Calculated properties

formula  space group  theory  remark  mixing enthalpy with respect to P4/nmm SrSbP and P4/nmm SrSbBi [meV/atom]
Sr4Sb4Bi3P  I4mm  DFT (PBEsol)  doubtful: the cell and its end members may not have kept one structure  28.39